Computed values

amorphous SiO2 on amorphous InGaZnO4, O atom (bonded to 2 Ga at 1.83 Å with an angle of 139°; 2.9 Å from the defect's centre; 3.0 Å into the amorphous InGaZnO4 from the interface) at an O vacancy with 2 N in place of 2 O beside it (charge 0; 1.0 Å into the amorphous InGaZnO4 from the interface) in a stack / HSE06 hybrid DFT (remark: one small model of the interface; includes a wider rearrangement of the stack) / intrinsic-atomic-orbital (IAO) charge of O (ground state) -0.86 e
amorphous Al2O3 on amorphous SiO2, O atom (bonded to 3 Al at 1.75 to 1.88 Å; 4.2 Å from the defect's centre; 5.3 Å into the amorphous Al2O3 from the other interface) at interstitial H (charge +1; 5.1 Å into the amorphous Al2O3 from the interface) in a stack / HSE06 hybrid DFT (remark: one small model of the interface; includes a wider rearrangement of the stack) / intrinsic-atomic-orbital (IAO) charge of O (ground state) -0.87 e